Relaxed structures from a DFT study of the reaction O-GeMe3* + O3 → O-GeMe2(OOOMe)* (oxidant's insertion; following O-H* + GeMe4 → O-GeMe3* + CH4; the grafted Ge is bonded to one O of the surface) on α-cristobalite SiO2(101) with 4.9 single silanols per nm²

They can include metastable forms and reference structures, such as a clean host or a free molecule. Learned potentials proposed many of the starting structures, and made any amorphous part.

A slab (C3GeH24O67Si32), relaxed in r2SCAN+rVV10 with the first 40 atoms held:
127
Lattice="12.8567 0 0 -2.0524 12.6918 0 0 0 27.5" pbc="T T F"
H 7.08 2.814 6
H 3.353 5.987 6
H -0.375 9.16 6
H 8.755 12.333 6
H 1.73 0.184 6.474
H 10.859 3.357 6.474
H 7.132 6.53 6.474
H 3.405 9.703 6.474
O 5.86 1.102 7.332
O 2.133 4.275 7.332
O 11.262 7.448 7.332
O 7.535 10.621 7.332
Si 6.589 2.542 7.355
Si 2.862 5.715 7.355
Si -0.866 8.888 7.355
Si 8.264 12.061 7.355
Si 2.254 0.294 7.843
O 9.266 0.518 7.774
Si 11.383 3.467 7.843
O 5.539 3.691 7.774
Si 7.656 6.64 7.843
O 1.812 6.864 7.774
Si 3.929 9.813 7.843
O 10.942 10.037 7.774
O 0 2.816 7.898
O 9.129 5.989 7.898
O 5.402 9.162 7.898
O 1.675 12.335 7.898
Si 5.232 0.017 8.345
O 2.383 1.84 8.29
Si 1.505 3.19 8.345
O 11.512 5.013 8.29
Si 10.634 6.363 8.345
O 7.785 8.186 8.29
Si 6.907 9.536 8.345
O 4.058 11.358 8.29
O 7.806 2.577 8.414
O 4.078 5.75 8.414
O 0.351 8.923 8.414
O 9.48 12.096 8.414
Si 10.775 11.238 8.848
Si 9.108 1.72 8.852
O 10.408 2.678 8.863
Si 5.377 4.892 8.856
O 6.68 5.847 8.864
Si 1.649 8.067 8.855
O 2.955 9.018 8.864
O -0.774 12.188 8.866
O 5.266 0.622 9.84
O 1.532 3.828 9.826
O 10.669 7.008 9.821
O 6.923 10.171 9.827
O 10.522 10.662 10.333
O 8.94 1.153 10.355
O 5.187 4.329 10.359
O 1.445 7.519 10.363
O 0.125 2.12 11.237
O 9.204 5.333 11.21
Si 4.62 0.372 11.295
Si 0.879 3.553 11.269
Si 9.993 6.746 11.255
O 5.482 8.508 11.257
Si 6.267 9.927 11.277
O 1.768 11.657 11.294
O 3.606 1.595 11.604
O -0.162 4.738 11.618
O 8.972 7.945 11.597
O 5.257 11.135 11.627
Si 9.419 1.371 11.888
Si 5.664 4.528 11.896
Si 1.917 7.699 11.902
Si 11.051 10.83 11.851
O -0.34 10.178 11.98
O 10.89 0.758 12.144
O 7.142 3.927 12.129
O 3.394 7.089 12.113
O 9.535 2.939 12.263
O 5.766 6.091 12.293
O -1.661 12.385 12.267
O 5.774 0.394 12.426
Si 12.447 1.09 12.378
O 2.043 3.581 12.392
Si 8.688 4.307 12.361
O 11.151 6.746 12.386
Si 4.934 7.472 12.382
O 2.008 9.243 12.366
O 7.436 9.932 12.393
Si 1.161 10.629 12.396
Si 3.366 2.715 12.746
Si -0.392 5.876 12.747
O 8.361 0.607 12.831
O 4.625 3.725 12.844
O 0.884 6.865 12.834
Si 8.747 9.06 12.751
O 10.024 10.053 12.835
Si 5.073 12.26 12.787
O -0.158 1.767 13.842
O 8.91 5.02 13.814
O 1.233 11.344 13.833
O 5.089 8.162 13.852
H 0.764 1.769 14.138
H 3.347 1.068 14.246
O 3.019 1.972 14.157
H 9.808 4.961 14.166
O -0.745 5.176 14.177
H 5.987 8.223 14.202
O 8.431 8.328 14.169
O 4.969 11.571 14.246
H -0.367 4.307 14.347
H 8.703 7.407 14.255
H 4.676 10.655 14.28
H -0.008 8.485 14.54
H -1.352 9.592 14.897
C -0.393 9.217 15.252
H 3.005 9.281 15.469
Ge 0.886 10.654 15.492
H -0.726 12.544 15.927
C 2.602 10.039 16.143
H -0.543 8.711 16.207
H 3.299 10.875 16.206
C 0.171 12.187 16.434
H 2.955 0.302 16.481
H 2.491 9.596 17.133
H -0.098 11.902 17.451
O 10.983 9.84 18.337
O 0.173 9.224 18.657
O -1.056 9.092 18.944

A slab (C3GeH24O64Si32), relaxed in r2SCAN+rVV10 with the first 40 atoms held:
124
Lattice="12.8567 0 0 -2.0524 12.6918 0 0 0 27.5" pbc="T T F"
H 7.08 2.814 6
H 3.353 5.987 6
H -0.375 9.16 6
H 8.755 12.333 6
H 1.73 0.184 6.474
H 10.859 3.357 6.474
H 7.132 6.53 6.474
H 3.405 9.703 6.474
O 5.86 1.102 7.332
O 2.133 4.275 7.332
O 11.262 7.448 7.332
O 7.535 10.621 7.332
Si 6.589 2.542 7.355
Si 2.862 5.715 7.355
Si -0.866 8.888 7.355
Si 8.264 12.061 7.355
Si 2.254 0.294 7.843
O 9.266 0.518 7.774
Si 11.383 3.467 7.843
O 5.539 3.691 7.774
Si 7.656 6.64 7.843
O 1.812 6.864 7.774
Si 3.929 9.813 7.843
O 10.942 10.037 7.774
O 0 2.816 7.898
O 9.129 5.989 7.898
O 5.402 9.162 7.898
O 1.675 12.335 7.898
Si 5.232 0.017 8.345
O 2.383 1.84 8.29
Si 1.505 3.19 8.345
O 11.512 5.013 8.29
Si 10.634 6.363 8.345
O 7.785 8.186 8.29
Si 6.907 9.536 8.345
O 4.058 11.358 8.29
O 7.806 2.577 8.414
O 4.078 5.75 8.414
O 0.351 8.923 8.414
O 9.48 12.096 8.414
Si 10.775 11.238 8.848
Si 9.108 1.72 8.852
O 10.408 2.678 8.863
Si 5.377 4.892 8.856
O 6.68 5.847 8.864
Si 1.649 8.067 8.856
O 2.954 9.018 8.864
O -0.774 12.188 8.866
O 5.266 0.621 9.84
O 1.533 3.828 9.826
O 10.668 7.007 9.822
O 6.924 10.172 9.827
O 10.522 10.661 10.333
O 8.94 1.153 10.354
O 5.187 4.329 10.359
O 1.445 7.517 10.363
O 0.126 2.12 11.238
O 9.206 5.332 11.213
Si 4.621 0.372 11.296
Si 0.88 3.553 11.27
Si 9.995 6.745 11.257
O 5.485 8.507 11.256
Si 6.268 9.927 11.276
O 1.769 11.657 11.295
O 3.608 1.595 11.607
O -0.161 4.737 11.62
O 8.974 7.945 11.6
O 5.257 11.134 11.627
Si 11.053 10.829 11.85
Si 9.421 1.369 11.886
Si 5.666 4.528 11.896
Si 1.92 7.697 11.901
O -0.339 10.176 11.98
O 10.892 0.755 12.139
O 7.144 3.924 12.124
O 3.398 7.089 12.111
O 9.537 2.937 12.262
O 5.771 6.091 12.292
O -1.658 12.384 12.266
O 5.776 0.394 12.426
Si 12.447 1.088 12.377
O 2.044 3.58 12.394
Si 8.689 4.304 12.361
O 11.154 6.746 12.388
Si 4.937 7.471 12.381
O 2.011 9.241 12.366
O 7.439 9.934 12.392
Si 1.163 10.626 12.395
Si 3.368 2.716 12.748
Si -0.39 5.875 12.749
O 8.363 0.606 12.831
O 4.627 3.726 12.844
O 0.888 6.863 12.835
Si 8.749 9.062 12.752
O 10.027 10.053 12.836
Si 5.074 12.259 12.786
O -0.162 1.763 13.842
O 8.906 5.012 13.817
O 1.233 11.339 13.834
O 5.093 8.162 13.85
H 0.758 1.762 14.143
O 3.024 1.975 14.16
H 9.801 4.948 14.177
O -0.739 5.177 14.18
H 5.991 8.213 14.204
O 8.427 8.334 14.171
O 4.968 11.57 14.245
H 3.361 1.075 14.254
H 8.718 7.421 14.272
H 4.693 10.648 14.278
H -0.356 4.311 14.354
H 0.071 8.403 14.663
H -1.291 9.53 14.833
C -0.36 9.188 15.284
H 3.035 9.304 15.497
Ge 0.898 10.648 15.491
H -0.756 12.501 15.931
C 2.619 10.068 16.158
H 3.306 10.911 16.214
H -0.58 8.768 16.267
C 0.145 12.158 16.44
H 2.909 0.29 16.502
H 2.508 9.635 17.153
H -0.125 11.863 17.455

A slab (C3GeH24O67Si32), relaxed in r2SCAN+rVV10 with the first 40 atoms held:
127
Lattice="12.8567 0 0 -2.0524 12.6918 0 0 0 27.5" pbc="T T F"
H 7.08 2.814 6
H 3.353 5.987 6
H -0.375 9.16 6
H 8.755 12.333 6
H 1.73 0.184 6.474
H 10.859 3.357 6.474
H 7.132 6.53 6.474
H 3.405 9.703 6.474
O 5.86 1.102 7.332
O 2.133 4.275 7.332
O 11.262 7.448 7.332
O 7.535 10.621 7.332
Si 6.589 2.542 7.355
Si 2.862 5.715 7.355
Si -0.866 8.888 7.355
Si 8.264 12.061 7.355
Si 2.254 0.294 7.843
O 9.266 0.518 7.774
Si 11.383 3.467 7.843
O 5.539 3.691 7.774
Si 7.656 6.64 7.843
O 1.812 6.864 7.774
Si 3.929 9.813 7.843
O 10.942 10.037 7.774
O 0 2.816 7.898
O 9.129 5.989 7.898
O 5.402 9.162 7.898
O 1.675 12.335 7.898
Si 5.232 0.017 8.345
O 2.383 1.84 8.29
Si 1.505 3.19 8.345
O 11.512 5.013 8.29
Si 10.634 6.363 8.345
O 7.785 8.186 8.29
Si 6.907 9.536 8.345
O 4.058 11.358 8.29
O 7.806 2.577 8.414
O 4.078 5.75 8.414
O 0.351 8.923 8.414
O 9.48 12.096 8.414
Si 1.647 8.065 8.849
Si 10.778 11.239 8.846
Si 9.107 1.718 8.855
O 10.407 2.676 8.863
Si 5.377 4.894 8.856
O 6.682 5.846 8.864
O 2.953 9.017 8.866
O -0.774 12.191 8.865
O 5.24 0.637 9.841
O 1.534 3.848 9.812
O 10.642 6.998 9.829
O 6.975 10.155 9.827
O 1.42 7.491 10.341
O 10.556 10.662 10.335
O 8.94 1.14 10.356
O 5.185 4.351 10.368
O 0.107 2.149 11.211
Si 0.866 3.578 11.248
Si 4.62 0.398 11.313
O 9.216 5.349 11.288
Si 9.998 6.767 11.288
O 5.478 8.532 11.262
Si 6.31 9.923 11.271
O 1.778 11.675 11.304
O -0.17 4.765 11.594
O 8.991 7.975 11.644
O 5.318 11.162 11.553
O 3.617 1.611 11.681
Si 11.087 10.861 11.848
Si 9.426 1.351 11.889
Si 5.669 4.553 11.903
Si 1.936 7.664 11.862
O 3.411 7.037 12.022
O -0.311 10.193 12.011
O 10.906 0.753 12.139
O 7.134 3.918 12.128
O -1.615 12.424 12.229
O 9.519 2.918 12.261
O 5.78 6.111 12.323
O 2.059 9.22 12.29
O 5.805 0.393 12.417
Si 12.461 1.11 12.357
O 2.031 3.61 12.363
Si 8.679 4.291 12.396
O 11.182 6.777 12.391
Si 4.926 7.482 12.37
O 7.446 9.915 12.419
Si 1.212 10.598 12.372
Si -0.375 5.888 12.744
Si 5.085 12.226 12.748
O 8.386 0.565 12.848
Si 3.349 2.774 12.78
O 0.911 6.869 12.834
Si 8.799 9.104 12.799
O 10.051 10.124 12.84
O 4.632 3.759 12.86
O -0.141 1.791 13.819
O 1.348 11.252 13.837
O 8.825 4.915 13.889
O 5.077 8.127 13.854
H 5.1 9.089 13.951
H 0.779 1.789 14.124
O 4.936 11.345 14.101
O 2.955 2.163 14.229
H 9.721 5.084 14.206
O -0.7 5.172 14.17
H -0.391 4.267 14.287
O 8.704 8.459 14.277
H 8.05 7.769 14.42
H 3.665 1.709 14.719
H 6.533 2.256 14.74
H 4.273 11.549 14.785
H 1.128 8.252 15.118
H 2.856 8.642 15.15
O 5.13 0.984 15.373
Ge 1.462 10.701 15.518
C 6.374 1.643 15.629
C 1.895 8.833 15.629
H 7.179 0.915 15.731
H -0.937 10.961 16.136
O 3.023 11.495 16.125
H -0.105 12.528 16.158
C -0.027 11.48 16.44
O 4.802 0.156 16.509
H 6.297 2.276 16.513
H 1.944 8.529 16.674
H 0.095 11.399 17.518

A slab (C3GeH24O67Si32), relaxed in r2SCAN+rVV10 with the first 40 atoms held:
127
Lattice="12.8567 0 0 -2.0524 12.6918 0 0 0 27.5" pbc="T T F"
H 7.08 2.814 6
H 3.353 5.987 6
H -0.375 9.16 6
H 8.755 12.333 6
H 1.73 0.184 6.474
H 10.859 3.357 6.474
H 7.132 6.53 6.474
H 3.405 9.703 6.474
O 5.86 1.102 7.332
O 2.133 4.275 7.332
O 11.262 7.448 7.332
O 7.535 10.621 7.332
Si 6.589 2.542 7.355
Si 2.862 5.715 7.355
Si -0.866 8.888 7.355
Si 8.264 12.061 7.355
Si 2.254 0.294 7.843
O 9.266 0.518 7.774
Si 11.383 3.467 7.843
O 5.539 3.691 7.774
Si 7.656 6.64 7.843
O 1.812 6.864 7.774
Si 3.929 9.813 7.843
O 10.942 10.037 7.774
O 0 2.816 7.898
O 9.129 5.989 7.898
O 5.402 9.162 7.898
O 1.675 12.335 7.898
Si 5.232 0.017 8.345
O 2.383 1.84 8.29
Si 1.505 3.19 8.345
O 11.512 5.013 8.29
Si 10.634 6.363 8.345
O 7.785 8.186 8.29
Si 6.907 9.536 8.345
O 4.058 11.358 8.29
O 7.806 2.577 8.414
O 4.078 5.75 8.414
O 0.351 8.923 8.414
O 9.48 12.096 8.414
Si 9.103 1.72 8.849
Si 10.775 11.237 8.849
O 10.408 2.672 8.865
Si 5.379 4.893 8.854
O 6.681 5.849 8.863
Si 1.65 8.067 8.857
O 2.955 9.019 8.864
O -0.775 12.188 8.866
O 5.264 0.63 9.837
O 1.539 3.807 9.835
O 10.667 7.002 9.826
O 6.945 10.18 9.821
O 8.877 1.15 10.341
O 10.53 10.654 10.334
O 5.201 4.335 10.359
O 1.462 7.529 10.372
O 9.24 5.307 11.228
O 5.48 8.508 11.214
Si 4.607 0.397 11.29
O 0.062 2.177 11.275
Si 0.893 3.567 11.291
Si 10.005 6.733 11.266
Si 6.268 9.924 11.254
O 1.732 11.693 11.276
O 3.611 1.626 11.609
O -0.107 4.796 11.614
O 8.969 7.923 11.61
O 5.249 11.123 11.594
Si 9.388 1.332 11.865
Si 5.677 4.547 11.895
Si 1.925 7.736 11.912
Si 11.038 10.846 11.857
O 10.855 0.686 12.031
O -0.352 10.201 12.017
O 7.152 3.94 12.137
O 3.402 7.134 12.154
O -1.685 12.407 12.246
O 9.522 2.891 12.269
O 5.784 6.114 12.28
O 2.018 9.29 12.347
O 5.766 0.387 12.418
Si 12.387 1.093 12.356
O 2.05 3.566 12.418
Si 8.707 4.28 12.373
O 11.161 6.757 12.399
Si 4.954 7.492 12.367
O 7.422 9.922 12.39
Si 1.152 10.661 12.385
Si 8.741 9.056 12.743
O 8.354 0.556 12.834
Si 3.395 2.73 12.778
O 4.627 3.777 12.845
Si -0.366 5.908 12.758
O 10.006 10.059 12.83
Si 5.045 12.229 12.765
O 0.886 6.93 12.859
O 12.568 1.765 13.823
O 8.942 4.976 13.831
O 5.182 8.213 13.821
O 1.247 11.398 13.818
H 3.143 1.033 14.168
O 3.242 1.992 14.211
H 9.846 4.925 14.17
O -0.703 5.183 14.178
H 6.086 8.169 14.163
O 8.404 8.346 14.173
H 4.985 10.523 14.187
O 4.856 11.479 14.193
H -0.29 4.328 14.344
H 8.737 7.451 14.304
H -0.001 1.155 14.522
H 9.125 11.801 14.938
H 1.323 8.357 15.132
H 3.006 8.919 15.078
O -1.8 12.181 15.319
Ge 1.429 10.837 15.514
C 2.054 9.019 15.597
C 9.842 11.546 15.722
H 9.976 10.465 15.76
H 3.319 12.372 16.016
O -0.273 10.66 16.157
H 3.82 0.496 16.333
O -0.828 11.972 16.355
C 2.323 12.257 16.442
H 2.181 8.734 16.642
H 9.51 11.942 16.683
H 2.398 12.007 17.5

A slab (C3GeH24O67Si32), relaxed in r2SCAN+rVV10 with the first 40 atoms held:
127
Lattice="12.8567 0 0 -2.0524 12.6918 0 0 0 27.5" pbc="T T F"
H 7.08 2.814 6
H 3.353 5.987 6
H -0.375 9.16 6
H 8.755 12.333 6
H 1.73 0.184 6.474
H 10.859 3.357 6.474
H 7.132 6.53 6.474
H 3.405 9.703 6.474
O 5.86 1.102 7.332
O 2.133 4.275 7.332
O 11.262 7.448 7.332
O 7.535 10.621 7.332
Si 6.589 2.542 7.355
Si 2.862 5.715 7.355
Si -0.866 8.888 7.355
Si 8.264 12.061 7.355
Si 2.254 0.294 7.843
O 9.266 0.518 7.774
Si 11.383 3.467 7.843
O 5.539 3.691 7.774
Si 7.656 6.64 7.843
O 1.812 6.864 7.774
Si 3.929 9.813 7.843
O 10.942 10.037 7.774
O 0 2.816 7.898
O 9.129 5.989 7.898
O 5.402 9.162 7.898
O 1.675 12.335 7.898
Si 5.232 0.017 8.345
O 2.383 1.84 8.29
Si 1.505 3.19 8.345
O 11.512 5.013 8.29
Si 10.634 6.363 8.345
O 7.785 8.186 8.29
Si 6.907 9.536 8.345
O 4.058 11.358 8.29
O 7.806 2.577 8.414
O 4.078 5.75 8.414
O 0.351 8.923 8.414
O 9.48 12.096 8.414
Si 1.648 8.065 8.849
Si 10.777 11.239 8.846
Si 9.107 1.718 8.855
O 10.407 2.677 8.863
Si 5.377 4.894 8.856
O 6.681 5.846 8.864
O 2.953 9.018 8.865
O -0.774 12.191 8.865
O 5.24 0.638 9.84
O 1.532 3.847 9.813
O 10.64 6.997 9.83
O 6.976 10.157 9.826
O 1.427 7.491 10.342
O 10.556 10.661 10.334
O 8.94 1.137 10.355
O 5.183 4.348 10.366
O 0.104 2.152 11.215
Si 4.619 0.401 11.312
Si 0.867 3.579 11.25
O 9.218 5.351 11.298
Si 9.999 6.769 11.292
O 5.479 8.533 11.259
Si 6.309 9.926 11.268
O 1.776 11.679 11.302
O 5.316 11.164 11.548
O -0.166 4.769 11.599
O 8.992 7.977 11.648
O 3.618 1.614 11.68
Si 11.089 10.861 11.846
Si 9.427 1.348 11.887
Si 5.671 4.551 11.899
Si 1.941 7.669 11.864
O 3.415 7.043 12.033
O -0.309 10.193 12.008
O 10.905 0.748 12.137
O 7.135 3.911 12.12
O -1.613 12.424 12.225
O 9.521 2.916 12.256
O 5.786 6.109 12.315
O 2.062 9.225 12.289
O 5.804 0.395 12.417
Si 12.46 1.108 12.357
O 2.031 3.608 12.367
Si 8.679 4.286 12.398
O 11.185 6.781 12.394
Si 4.935 7.482 12.37
O 7.445 9.919 12.416
Si 1.212 10.601 12.37
Si -0.372 5.894 12.747
Si 5.084 12.226 12.745
O 8.385 0.564 12.846
Si 3.351 2.776 12.781
O 0.914 6.876 12.835
Si 8.797 9.11 12.8
O 10.055 10.124 12.84
O 4.633 3.762 12.86
O -0.146 1.785 13.821
O 1.343 11.255 13.836
O 8.814 4.897 13.896
O 5.109 8.126 13.853
H 5.106 9.088 13.949
H 0.773 1.78 14.128
O 4.932 11.342 14.097
O 2.963 2.163 14.232
H 9.704 5.092 14.213
O -0.692 5.184 14.177
H -0.384 4.279 14.296
O 8.698 8.471 14.281
H 7.973 7.864 14.453
H 3.675 1.716 14.722
H 6.576 2.237 14.758
H 4.272 11.546 14.782
H 1.145 8.25 15.101
H 2.87 8.649 15.149
O 5.146 0.991 15.384
Ge 1.467 10.701 15.515
C 6.404 1.621 15.642
C 1.905 8.834 15.62
H 7.193 0.874 15.736
H -0.934 10.972 16.126
O 3.027 11.494 16.12
H -0.083 12.529 16.193
C -0.02 11.473 16.447
O 4.806 0.156 16.508
H 6.344 2.247 16.532
H 1.947 8.525 16.664
H 0.097 11.362 17.524
